Q: What does PET-OMat-S (machine-learned potential) give for Hf5FeS6 (space group P-31m, No. 162) (remark: not the ground state; doubtful: the cell and its end members may not have kept one structure)?
A: The mixing energy relative to HfS and FeS in the P63/mmc structure is 30.74 meV/atom.